Simulation summary

Calculations on Sr2MnN3 (space group Cmce, no. 64) with r²SCAN yield a formation energy of -0.92 eV/atom.

With r²SCAN, we obtain for Mg2Co3P (space group R-3m, no. 166) a formation energy of -0.25 eV/atom.